formula & case & theory & remark & d33,eff of a clamped film along the film normal [pm/V] \\
\hline
wurtzite AlN with Sc on 16.7% of the cation sites & (0001) film at -2% biaxial strain, one quasi-random Al40Sc8N48 cell, single domain & r2SCAN+rVV10 & not checked against measurements & 4.26 \\
polar orthorhombic (Pca21) ZrO2 with Si on 6.25% of the cation sites & (111) film at -2% biaxial strain, one quasi-random Zr30Si2O64 cell, single domain, axis 1 the long one and 3 along the polarization as counted from fluorite & r2SCAN+rVV10 & not checked against measurements; the polar phase is strongly distorted & -12.99 \\
germanium-doped Hf0.5Zr0.5O2 in the polar Pca2_1 phase, Ge on 6.25% of cation sites & coherently strained (111) film, 0% biaxial, disorder represented by one Hf15Zr15Ge2O64 quasirandom cell, single ferroelectric domain, 1-axis long, 3-axis parallel to the fluorite-referenced polarization & r2SCAN+rVV10 & not checked against measurements & -3.91 \\
wurtzite AlN with 16.7% Zn and 16.7% Hf on the cation sublattice & (0001)-oriented film at +1% biaxial strain, single Al32Zn8Hf8N48 special quasirandom structure, monodomain & LDA & the same calculation in r2SCAN+rVV10 missed its lab check & 11.53 \\
polar orthorhombic (Pca21) ZrO2 & (101) film at +1% biaxial strain, single domain, axis 1 the long one and 3 along the polarization as counted from fluorite & LDA & not checked against measurements & -2.81 \\
silicon-doped HfO2 in the polar Pca2_1 phase, Si on 6.25% of cation sites & coherently strained (111) film, -2% biaxial, disorder represented by one Hf30Si2O64 quasirandom cell, single ferroelectric domain, 1-axis long, 3-axis parallel to the fluorite-referenced polarization & LDA & not checked against measurements & -4.83 \\
wurtzite Al0.75Sc0.25N with O on 6.25% of the anion sites and compensating vacancies on 2.08% of the cation sites & (0001) film at 0% biaxial strain, one quasi-random Al35Sc12N45O3 cell, single domain & r2SCAN+rVV10 & this method missed its lab check & 8.18 \\
wurtzite AlN with 16.7% Mg and 16.7% Hf on the cation sublattice & (0001)-oriented film at -3% biaxial strain, single Al32Mg8Hf8N48 special quasirandom structure, monodomain & PBEsol & the same calculation in r2SCAN+rVV10 missed its lab check & 5.31 \\
Gd-substituted wurtzite GaN (33.3% cation-site substitution) & (0001)-oriented film at 0% biaxial strain, single Ga32Gd16N48 special quasirandom structure, monodomain & PBEsol & the same calculation in r2SCAN+rVV10 missed its lab check & 7.72 \\
Sc-substituted wurtzite GaN (25% cation-site substitution) & (0001)-oriented film at +3% biaxial strain, single Ga36Sc12N48 special quasirandom structure, monodomain & r2SCAN+rVV10 & this method missed its lab check & 11.25 \\
Gd-substituted wurtzite AlN (33.3% cation-site substitution) & (0001)-oriented film at +3% biaxial strain, single Al32Gd16N48 special quasirandom structure, monodomain & PBEsol & the same calculation in r2SCAN+rVV10 missed its lab check & 12.77 \\
wurtzite AlN with oxygen substituted on 6.25% of anion sites and a compensating cation-vacancy concentration of 2.08% of cation sites & (0001) film at -1% biaxial strain, Al47N45O3 cell, single domain & PBEsol & the same calculation in r2SCAN+rVV10 missed its lab check & 3.77 \\
Mg-substituted polar orthorhombic HfO2 with Mg on 3.12% of cation sites and 1.56% of the O sites vacant to compensate it & coherently strained (001) film, -1% biaxial, disorder represented by one Hf31MgO63 quasirandom cell, single ferroelectric domain, 1-axis long, 3-axis parallel to the fluorite-referenced polarization & r²SCAN & not checked against measurements & -1.95 \\
wurtzite GaN with 16.7% Ca and 16.7% Hf on the cation sublattice & (0001)-oriented film at +2% biaxial strain, single Ga32Ca8Hf8N48 special quasirandom structure, monodomain & r²SCAN & the same calculation in r2SCAN+rVV10 missed its lab check & 9.33 \\
Ga-substituted polar orthorhombic Hf0.5Zr0.5O2 with Ga on 12.5% of cation sites and 3.12% of the O sites vacant to compensate it & coherently strained (111) film, +2% biaxial, disorder represented by one Hf14Zr14Ga4O62 quasirandom cell, single ferroelectric domain, 1-axis long, 3-axis parallel to the fluorite-referenced polarization & r2SCAN+rVV10 & not checked against measurements; the polar phase is strongly distorted & 1.31 \\
polar o-phase of HfO2 (Pca2₁) & (011) film, +3% biaxial strain, single domain, axis 1 = long axis, axis 3 ∥ P (fluorite reference) & r²SCAN & not checked against measurements & -3.80 \\
germanium-doped ZrO2 in the polar Pca2_1 phase, Ge on 6.25% of cation sites & coherently strained (111) film, +2% biaxial, disorder represented by one Zr30Ge2O64 quasirandom cell, single ferroelectric domain, 1-axis long, 3-axis parallel to the fluorite-referenced polarization & r2SCAN+rVV10 & not checked against measurements; the polar phase is strongly distorted & 1.89 \\
Be-substituted wurtzite ZnO (25% cation-site substitution) & (0001)-oriented film at +1% biaxial strain, single Zn36Be12O48 special quasirandom structure, monodomain & PBEsol & the same calculation in r2SCAN+rVV10 missed its lab check & 5.44 \\
cerium-doped HfO2 in the polar Pca2_1 phase, Ce on 6.25% of cation sites & coherently strained (111) film, -1% biaxial, disorder represented by one Hf30Ce2O64 quasirandom cell, single ferroelectric domain, 1-axis long, 3-axis parallel to the fluorite-referenced polarization & PBEsol & not checked against measurements & -2.62 \\
polar orthorhombic (Pca21) Hf0.5Zr0.5O2 with Gd on 6.25% of the cation sites and compensating vacancies on 1.56% of the O sites & (001) film at +3% biaxial strain, one quasi-random Hf15Zr15Gd2O63 cell, single domain, axis 1 the long one and 3 along the polarization as counted from fluorite & r2SCAN+rVV10 & not checked against measurements & -8.19 \\
polar orthorhombic (Pca21) Hf0.5Zr0.5O2 & (001) film at 0% biaxial strain, one quasi-random Hf16Zr16O64 cell, single domain, axis 1 the long one and 3 along the polarization as counted from fluorite & PBEsol & not checked against measurements & -3.83 \\
cerium-doped Hf0.5Zr0.5O2 in the polar Pca2_1 phase, Ce on 6.25% of cation sites & coherently strained (001) film, -2% biaxial, disorder represented by one Hf15Zr15Ce2O64 quasirandom cell, single ferroelectric domain, 1-axis long, 3-axis parallel to the fluorite-referenced polarization & r2SCAN+rVV10 & not checked against measurements & -2.44 \\
wurtzite GaN with 8.33% Mg and 8.33% Ti on the cation sublattice & (0001)-oriented film at -2% biaxial strain, single Ga40Mg4Ti4N48 special quasirandom structure, monodomain & r2SCAN+rVV10 & this method missed its lab check & 1.74 \\
Ca-substituted polar orthorhombic HfO2 with Ca on 3.12% of cation sites and 1.56% of the O sites vacant to compensate it & coherently strained (111) film, +2% biaxial, disorder represented by one Hf31CaO63 quasirandom cell, single ferroelectric domain, 1-axis long, 3-axis parallel to the fluorite-referenced polarization & r²SCAN & not checked against measurements & -0.93 \\
Lu-substituted wurtzite GaN (16.7% cation-site substitution) & (0001)-oriented film at 0% biaxial strain, single Ga40Lu8N48 special quasirandom structure, monodomain & PBEsol & the same calculation in r2SCAN+rVV10 missed its lab check & 4.32 \\
Nd-substituted polar orthorhombic HfO2 with Nd on 6.25% of cation sites and 1.56% of the O sites vacant to compensate it & coherently strained (001) film, -2% biaxial, disorder represented by one Hf30Nd2O63 quasirandom cell, single ferroelectric domain, 1-axis long, 3-axis parallel to the fluorite-referenced polarization & PBEsol & not checked against measurements & -2.48 \\
wurtzite GaN with In on 8.33% of the cation sites & (0001) film at +3% biaxial strain, one quasi-random Ga44In4N48 cell, single domain & PBEsol & the same calculation in r2SCAN+rVV10 missed its lab check & 3.82 \\
polar orthorhombic (Pca21) HfO2 with Y on 6.25% of the cation sites and compensating vacancies on 1.56% of the O sites & (111) film at -2% biaxial strain, one quasi-random Hf30Y2O63 cell, single domain, axis 1 the long one and 3 along the polarization as counted from fluorite & r²SCAN & not checked against measurements & -3.09 \\
wurtzite GaN with 16.7% Mg and 16.7% Hf on the cation sublattice & (0001)-oriented film at +2% biaxial strain, single Ga32Mg8Hf8N48 special quasirandom structure, monodomain & r²SCAN & the same calculation in r2SCAN+rVV10 missed its lab check & 10.50 \\
Y-substituted wurtzite AlN (16.7% cation-site substitution) & (0001)-oriented film at -2% biaxial strain, single Al40Y8N48 special quasirandom structure, monodomain & PBEsol & the same calculation in r2SCAN+rVV10 missed its lab check & 4.72 \\
Al-substituted polar orthorhombic HfO2 with Al on 6.25% of cation sites and 1.56% of the O sites vacant to compensate it & coherently strained (001) film, +2% biaxial, disorder represented by one Hf30Al2O63 quasirandom cell, single ferroelectric domain, 1-axis long, 3-axis parallel to the fluorite-referenced polarization & r2SCAN+rVV10 & not checked against measurements & -4.84 \\
ZnO in the B4 (wurtzite) structure & (0001)-oriented film, ε = -3% (biaxial), monodomain & PBEsol & not checked against measurements; may be wrong, to judge by measurements & 3.38 \\